First-principles data

Formula & Symmetry & Method & Result \\
\hline
AgPd$_6$Ti & P4/mmm & r²SCAN & interband contribution to ε$_2$ at 0.5 eV 48; interband contribution to ε$_2$ at 0.75 eV 26; interband contribution to ε$_2$ at 1 eV 21; interband contribution to ε$_2$ at 1.25 eV 25; interband contribution to ε$_2$ at 1.5 eV 39; interband contribution to ε$_2$ at 2 eV 38 \\
La2RhSn8 & P4/mmm & r²SCAN & interband contribution to ε$_2$ at 0.5 eV 105; interband contribution to ε$_2$ at 0.75 eV 73; interband contribution to ε$_2$ at 1 eV 80; interband contribution to ε$_2$ at 1.25 eV 58; interband contribution to ε$_2$ at 1.5 eV 41; interband contribution to ε$_2$ at 2 eV 26 \\
Dy5Si3C & No. 193 & r²SCAN & interband contribution to ε$_2$ at 3 eV 12; interband contribution to ε$_2$ at 5 eV 9.8 \\
Ga$_2$MoZn & I4/mmm & r²SCAN & interband contribution to ε$_2$ at 3 eV 21; interband contribution to ε$_2$ at 5 eV 25 \\
La2Cu4AlSi3 & P-4m2 & r²SCAN & interband contribution to ε$_2$ at 0.5 eV 60; interband contribution to ε$_2$ at 0.75 eV 27; interband contribution to ε$_2$ at 1 eV 19; interband contribution to ε$_2$ at 1.25 eV 14; interband contribution to ε$_2$ at 1.5 eV 15; interband contribution to ε$_2$ at 2 eV 16 \\
Y7Rh2Se2 & Imm2 & r²SCAN & interband contribution to ε$_2$ at 3 eV 10; interband contribution to ε$_2$ at 5 eV 7.7 \\
La3AuC & P21/m & r²SCAN & interband contribution to ε$_2$ at 0.5 eV 60; interband contribution to ε$_2$ at 0.75 eV 44; interband contribution to ε$_2$ at 1 eV 28; interband contribution to ε$_2$ at 1.25 eV 19; interband contribution to ε$_2$ at 1.5 eV 17; interband contribution to ε$_2$ at 2 eV 14 \\
Y3Mg2Ir2PtZn & Amm2 & r²SCAN & interband contribution to ε$_2$ at 3 eV 14; interband contribution to ε$_2$ at 5 eV 6.3 \\
BaAg2GaGe & P4/nmm & r²SCAN & interband contribution to ε$_2$ at 3 eV 6.8; interband contribution to ε$_2$ at 5 eV 5.7 \\
GaNi$_{12}$Sb$_3$ & P4/mmm & r²SCAN & interband contribution to ε$_2$ at 3 eV 8.9; interband contribution to ε$_2$ at 5 eV 8.4 \\
RuRhSi2 & Cm & r²SCAN & interband contribution to ε$_2$ at 0.5 eV 10; interband contribution to ε$_2$ at 0.75 eV 20; interband contribution to ε$_2$ at 1 eV 21; interband contribution to ε$_2$ at 1.25 eV 16; interband contribution to ε$_2$ at 1.5 eV 17; interband contribution to ε$_2$ at 2 eV 14 \\
AlN$_2$SSc$_4$ & P-6m2 & r²SCAN & interband contribution to ε$_2$ at 0.5 eV 21; interband contribution to ε$_2$ at 0.75 eV 19; interband contribution to ε$_2$ at 1 eV 8.7; interband contribution to ε$_2$ at 1.25 eV 17; interband contribution to ε$_2$ at 1.5 eV 11; interband contribution to ε$_2$ at 2 eV 10 \\